{"compound": "regular C-C bond with added H and OH near the interface of SiO2 on the polar faces of 4H-SiC (model 4)", "system": "1.1 Å from the SiO2/4H-SiC(0001) Si-face interface (interface 1), on the 4H-SiC side", "method": "r²SCAN", "remark": "one site in one model; a lower structure may be missing; the defect moves or rebonds away from this site; its depth differs with its charge; not checked against measurements", "binding energy (positive if bound) relative to a free H atom and a free OH radical (Fermi level at the CBM of 4H-SiC) [eV]": 4.52}